DFT results

LDA run on SrTiF6 [#166], lattice parameters set to SrCrF6 values finished: shear modulus (VRH average) = 44.86 GPa, aggregate Young's modulus Y (VRH) = 119.1 GPa, C11 = 179.1 GPa, C12 = 89.21 GPa, C13 = 64.68 GPa
AM05 run on Mn2Fe3Pt5 [#123], lattice parameters set to Mn2Fe3Ni5 values (remark: doubtful) finished: density of states N(E) averaged over approximately E_F ± 0.2 eV = 1.109 states/eV per atom, electron spin polarization in an energy window around E_F = -7.89 %, largest atomic spin magnetic moment = 1.820 Bohr magnetons
WC run on PbPd6Bi [#123] (remark: doubtful) finished: density of states N(E) averaged over approximately E_F ± 0.2 eV = 0.481 states/eV per atom
LDA run on CaWO4 [#13] (remark: doubtful: it includes the strain energy of another functional's geometry) finished: ΔE_f = -3.0 eV per atom; vs experiment: CaWO4 (I41/a): formation enthalpy -381.5 kcal/mol, or -2.757 eV/atom (298 K, hydrogen reduction equilibrium)
LDA run on MgZnMo2As4 [#164] finished: calculated electronic band gap = 0.0 eV
MACE-MPA-0 (machine-learned potential) run on TaCo4Al5 [#123] finished: mean atomic volume = 13 Å3/atom
r²SCAN run on Co2AgCu2In [#156] finished: magnetization M = 0.5 μB/atom
r²SCAN run on HfZr2Pt4Ge4 [#71], lattice parameters set to HfZr2Ni4Ge4 values finished: density of states N(E) averaged over approximately E_F ± 0.4 eV = 0.247 states/eV per atom, shear modulus (VRH average) = 111.4 GPa, aggregate Young's modulus Y (VRH) = 300.9 GPa, polycrystalline Poisson's ratio ν (Hill average) = 0.351, longitudinal sound velocity v_l (polycrystalline) = 5.777 km/s, transverse wave speed c_T in a polycrystalline solid = 2.770 km/s
LDA run on TiSiP [#129] finished: density of states N(E) averaged over approximately E_F ± 0.2 eV = 0.349 states/eV per atom
rVV10 run on MnVSe3 [#11] (remark: without LO-TO splitting) finished: maximum zone-center phonon frequency (no LO-TO splitting) = 300 1/cm
PET-MAD-S 1.6 (machine-learned potential) run on Cd6PbS3Te4 [#160] finished: mean atomic volume = 32 Å3/atom
GGA-PBEsol run on Co3Si [#221], (111)-layered antiferromagnetic order finished: density of states N(E) averaged over approximately E_F ± 0.4 eV = 1.533 states/eV per atom, largest atomic spin magnetic moment = 0.000 Bohr magnetons, energy difference ΔE relative to the calculation started from ferromagnetic (FM) order = 4.69 meV per Co atom
GGA-PBEsol run on ZrTi3B2 [#1], P1-ordered, unlike-pair fraction 41% finished: mean atomic volume = 14 Å3/atom
MACE-MPA-0+D3(BJ) (machine-learned potential) run on Cs3Ag2I [#123] finished: C44 = 7.72 GPa, polycrystalline Poisson's ratio ν (Hill average) = 0.224, longitudinal sound velocity v_l (polycrystalline) = 2.076 km/s, transverse wave speed c_T in a polycrystalline solid = 1.238 km/s, Debye temperature from elastic constants = 115.8 K
r²SCAN run on Sr2NiPt3Si4 [#115] finished: mean atomic volume = 18 Å3/atom
r²SCAN run on Ca2Hf7O16 [R-3] finished: calculated minimum direct band gap = 5.045 eV